Calculated properties

rhombohedral InAl₄N₂P₃ (space group R3m), +3% biaxial strain in the (10-10) plane / hybrid DFT (HSE06) / cell volume per atom: 17.9 Å^3/atom